We ran rev-vdW-DF2 on the band of the Si-H stretch of SiH bonded to three Si (one mode per cell) at the reacting site after the step SiH4(g) → SiH3* + H* (at the two atoms of one dimer (bare Si and bare Si)) on bare Si(001)-2×1 (computational cell 2.4 nm² in area) (remark: the product may have lower forms) and found that its harmonic wavenumber is 2077 cm-1.